Simulation summary

Calculations on monoclinic (CH₃NH₃)₂NaRuCl₆ [C2/m] with r²SCAN+rVV10 yield an electron DOS mass mde of 7.0 m_e, a Nc at room temperature of 4.6e+20 cm⁻³, a separation between the lowest conduction band and the next one of the same spin of 1.47 eV, an energy offset to the CBM of the other spin channel of 1.29 eV, an effective mass of a hole (m*h) of 7.1 m_e and a DOS effective mass m*_DOS (holes) of 4.1 m_e.
With r²SCAN, we obtain for cubic Ho₂Ru₂O₇ (holmium ruthenium oxide) [Fd3̄m] a Weiss constant θ without 4f-electron moments of -438 K.